Simulation summary

r2SCAN gives Be dopant on the Si lattice site at the Shockley partial with 30° between its line and Burgers vector in Si [Fd-3m] (Burgers vector 1/6⟨112⟩, line along ⟨110⟩, glide plane (111), core structure: glide set, with its core atoms paired along the line, one defect per 15.4 Å of line) a shortest interatomic distance from Be in the bulk crystal (charge state -2) of 2.21 Å and a Löwdin atomic charge on Be in the bulk (q = -2) of 1.36 e.